Computed values

Q: What does HSE06 (partly with r2SCAN force constants) + T-matrix and Boltzmann transport give for a C_B center in c-BN (uncharged, spin moment 1 μB per defect, 1e20 defects per cm³) (remark: the same calculation in r2SCAN missed its lab check; leaves out scattering by the defect's spin or reorientation)?
A: The κ_lat at 300 K with the defects modeled as pure mass disorder is 902 W/(m·K) and the phonon thermal conductivity at 300 K with defect-induced force-constant changes but no mass difference is 651 W/(m·K).

Q: What does HSE give for near-interfacial V_O in an amorphous HfO2/InGaZn4O7 bilayer, both layers amorphous (layer: amorphous HfO2, distance from interface 2: 5.5 Å, bonded atoms: 4 Hf) (remark: one site in one model; one charge is only metastable; a nearby site is lower; a lower state of another sort isn't counted; not converged with the cell's size; a lower structure may be missing; this method missed its lab check; includes rebonding)?
A: The mass-weighted distortion ΔQ (+2/0) is 15.4 amu^½ Å.

Task: estimate the PBE0-D3(BJ)//ωB97X-D3(BJ) result for electron ionization of gaseous SnCl2(NH3) with neutral loss of SnCl2 to leave NH3⁺ and 2 free electrons (remark: not checked against measurements).
Answer: Eth (thermochemical, 0 K) 10.94 eV

Task: estimate the PBEsol on r2SCAN geometries result for an extra Cu atom in fluorosilicate glass (SiOF) with 7% F (mean over cells' lowest sites) (remark: not checked against measurements; the glass is a bond-switching model; inside a band).
Answer: (+1/+2) thermodynamic transition level above the valence band edge -0.25 eV

Task: estimate the r2SCAN+rVV10 result for the reaction Si-F + HBr → Si-Br + HF of one molecule with one Si-F bond in fluorosilicate glass (SiOF) with 7% F (modelled as Si36F8O68) (at one 1.58 Å bond picked as typical, with the attacked Si bonded to F at 1.58, O at 1.60, O at 1.62 and O at 1.62 Å, and the leaving F to 1 Si, at the transition state) (remark: the glass is a bond-switching model).
Answer: magnitude of the imaginary frequency with all other glass atoms fixed 302 cm^-1, leaving-group distance d(Si–F_lg) at the attacked Si 1.83 Å, Si···Br separation of the attacked centre and the guest molecule's Br 2.60 Å, r(Br_mol···H_transferred) 1.71 Å and r(leaving F···transferred H) 1.13 Å

Q: What does r2SCAN+rVV10 give for the etch step (*Ge)2(*SiF)GeF + F(g) → (*Ge)2GeF2 + *SiF• (F• breaking the Ge-Si dimer bond, from the Ge side) on Si0.5Ge0.5(100)-(2×1) surface, each dimer atom capped by one F (cell area 1.22 nm²) (remark: one random arrangement of the alloy)?
A: The ZPE correction to the reaction energy (separated reactants → product) is 0.04 eV.

Q: What does optB88-vdW//rev-vdW-DF2 give for an adlayer of acac on Ru(0001) (1.02 nm² cell, acac: acetylacetonate) (remark: not checked against measurements)?
A: The adsorbate formation energy, averaged over all adsorbates at 1.0/nm², with respect to CH4(g), H2O(g) and H2(g) is 3.49 eV, the adsorbate formation energy, averaged over all adsorbates at 2.0/nm², with respect to CH4(g), H2O(g) and H2(g) is 3.57 eV, the adsorbate formation energy, averaged over all adsorbates at 2.9/nm², with respect to CH4(g), H2O(g) and H2(g) is 3.79 eV, the adsorbate formation energy, averaged over all adsorbates at 3.9/nm², with respect to CH4(g), H2O(g) and H2(g) is 4.12 eV and the adsorbate formation energy, averaged over all adsorbates at 4.9/nm², with respect to CH4(g), H2O(g) and H2(g) is 4.49 eV.

Q: What does r²SCAN give for amorphous In-Zn-O (In:Zn = 2:1) containing one interstitial O2 molecule (charge -1, as a superoxide ion, with O bonded to Zn at 2.33 Å, and O bonded to Zn at 2.00 Å, In at 2.27 Å) (remark: a learned potential made the glass)?
A: The oxygen–oxygen bond length is 1.331 Å, the wavenumber of the highest harmonic normal mode of the defect in a frozen host is 1146 cm^-1 and the mean Bader charge on those oxygen atoms is -0.41 e.

Q: What does rev-vdW-DF2 give for WCl4 (C2/m) (remark: has imaginary modes)?
A: The closest Cl–Cl separation is 3.077 Å, the shortest chlorine-tungsten distance is 2.301 Å and the closest W–W separation is 2.652 Å.

Q: What does ωB97M-V//ωB97X-D3(BJ) give for the gas-phase ion-pair formation e⁻ + SnH3(CF3) → SnH2(CF3)⁺ + H⁻ + e⁻ (remark: not checked against measurements)?
A: The Eth (thermochemical, 0 K) is 10.45 eV.

Q: What does GGA-PBEsol give for the 180° domain wall parallel to (11-20) in SiC (wurtzite, P6_3mc) (armchair inversion domain boundary, +2% biaxial strain perpendicular to the c axis) (remark: not checked against measurements)?
A: The EDW is 487.1 mJ/m², the energy barrier for domain-wall motion by one step, per unit area is 495.4 mJ/m² and the ΔP between the adjacent domains is 365.3 μC cm⁻².

Q: What does RPBE//rev-vdW-DF2 give for I atom transfer from adsorbed SiBrI3 to the Si-terminated TaSi2(10-12) surface, leaving SiBrI2* (remark: the reactant is unbound in this method, so this means little)?
A: The forward activation barrier from the adsorbed reactant is 0.14 eV.

Q: What does r²SCAN give for a Ga atom (with a share of the trapped electrons; neighbours O at 1.86, 1.86 and 1.92 Å; nearest metal In at 2.61 Å; 2.62 Å from the defect) at an O vacancy holding one H (charge -1; as H on metal; the missing O was bonded to 3 In and 1 Ga; nearest metals In at 2.2 Å, In at 2.2 Å, Ga at 2.6 Å, In at 2.9 Å and In at 3.0 Å) in a-In–Ga–Zn–O with cation ratio In:Ga:Zn = 4:1:1 (remark: a learned potential made the glass; metals trap two of the electrons, and in HSE06 such forms are almost never as stable as charge +1; includes a lasting rearrangement of the glass)?
A: The number of s electrons gained within the atom's sphere on introducing the defect is 0.14.

Q: What does ωB97M-V/SMD//B3LYP-D4 give for the second transition state in the aqueous cleavage of the Si-N bond of Si(NH2)3-NHBH2 (a cluster model of SiBN) by water (3 further explicit waters, in pure water, associative path; at this point: Si-O forms and H transfer)?
A: The Wiberg index of the scissile Si–N bond to the leaving group is 0.64, the IAO atomic charge at the Si centre is 1.75 e, the IAO charge q(N) of the leaving atom is -0.91 e and the Wiberg index for the partially formed Si-O bond is 0.13.

Task: estimate the PBE0-D3(BJ)/SMD//B3LYP-D4 result for Si-N scission by HF (aqueous, H-rich nitride or polysilazane cluster model SiH2(NH2)-NHSiH3) (associative alternative to the lowest reaction path identified, at 1 M etchant with 3 more explicit waters) (remark: this method missed its lab check; ωB97M-V's Si-N barriers are far below those from measured etch rates).
Answer: Gibbs free energy barrier at 25 °C (largest rise from the reactants or any preceding minimum) 71.3 kJ mol⁻¹

Task: estimate the r²SCAN result for W substituting for Ta in amorphous Ta2N (site average) (remark: not checked against measurements; a learned potential made the glass).
Answer: ΔE_sub, reference: bulk W, bulk Ta 1.14 eV

Task: estimate the r²SCAN result for interstitial hydrogen in amorphous indium tin oxide (In:Sn = 9:1) (in charge state -1, bonded as H–O(In)2 with O–In distances 2.15, 2.16 Å, next O 1.99 Å from H) (remark: a learned potential made the glass; this method's wavenumbers just missed their lab check).
Answer: harmonic vibrational frequency of the O-H stretch 3534 cm^-1, O-H bond length 0.976 Å and Bader charge of H 0.60 e

Q: What does r2SCAN with semicore states give for a Zn atom (bonded to 4 O at 1.92 to 2.13 Å) in amorphous indium-zinc oxide (1:2 In:Zn) (undefected host, quenched structure no. 2) (remark: such values missed their lab check; a learned potential made the glass)?
A: The QCC C_Q for Zn-67 is 42.2 MHz.

Q: What does HSE give for a Ge_Al center in corundum (Al2O3) (charge -2, spin 1/2, about C3 symmetry, nucleus: O with 4 Al at 1.87 to 1.99 Å, 2.86 Å from the atom with the most spin, mean of 3 alike) (remark: this charge is never the stable one)?
A: The ¹⁷O principal hyperfine coupling constant (smallest in magnitude) is -50.5 MHz, the principal component of A(¹⁷O) with the second-largest magnitude is -50.5 MHz, the ¹⁷O A-tensor eigenvalue of largest magnitude is -66.8 MHz and the A_iso^core(¹⁷O) is 3.40 MHz.

Task: estimate the transition-state theory with Eckart tunneling on ωB97M-V//ωB97X-D3(BJ) result for the insertion channel of the gas-phase SiCl2 + BBr3 reaction leading to BBr2SiBrCl2 (remark: this method missed its lab check on rates; overstated, as the saddle lies below the reactants; may be far slower at low pressure).
Answer: log10 rate constant (cm3 molecule-1 s-1, 100 °C, high-P limit) -14.3, log10 rate constant (cm3 molecule-1 s-1, 200 °C, high-P limit) -14.3, log10 rate constant (cm3 molecule-1 s-1, 300 °C, high-P limit) -14.4 and log10 rate constant (cm3 molecule-1 s-1, 400 °C, high-P limit) -14.4

Task: estimate the HSE06 at r2SCAN's lattice result for the C_O–H_i complex in monoclinic HfO2 (P21/c) (charge -1, at a 4-fold site of O, C1 symmetry, local vibrational mode: the highest of 2, mainly a stretch of C-H).
Answer: harmonic wavenumber 2942 cm^-1

Q: What does r²SCAN give for W substituting for Al at the Σ3 (111)[1-10] symmetric tilt grain boundary in CsCl-type IrAl (one solute atom per 0.62 nm²) (remark: not checked against measurements; the fracture surfaces are metastable)?
A: The Rice-Wang change in work of separation per solute atom, solute left in its as-cleaved position (negative if embrittling) is 1.66 eV, the segregation-induced change in ideal work of fracture per unit area, solute staying at its as-cleaved site is 0.43 J m-2 and the solute segregation energy to the free surface of IrAl, substitutional bulk reference, no migration to another surface site after cleavage (negative favours segregation) is -1.32 eV.

Q: What does HISS give for O_i defect in amorphous In-Ga-Zn oxide, cation ratio In:Ga:Zn = 5:1:6 (site average) (remark: a learned potential made the glass; not checked against measurements, and a related check on crystals missed)?
A: The (−2/0) thermodynamic transition level below the conduction band edge is 1.11 eV and the (−2/0) thermodynamic transition level above the valence band edge is 1.94 eV.

Q: What does RPBE + transition-state theory with r2SCAN vibrations give for Cu3Al (Pmmn) (stoichiometric composition, lattice parameter a smaller than b) (remark: the same calculation in r2SCAN missed its lab check on diffusion in compounds; leaves out a mechanism that could be faster; a lower path may exist)?
A: The -d ln D/d(1/kBT) at 300 °C, D being the net-transport (not tracer) diffusivity of Al along a is 1.88 eV, the log10 of the mass-transport (non-tracer) diffusion coefficient of Al along the a axis in cm²/s at 100 °C is -26.8, the log10 of the mass-transport (non-tracer) diffusion coefficient of Al along the a axis in cm²/s at 300 °C is -18.0 and the log10 of the mass-transport (non-tracer) diffusion coefficient of Al along the a axis in cm²/s at 400 °C is -15.5.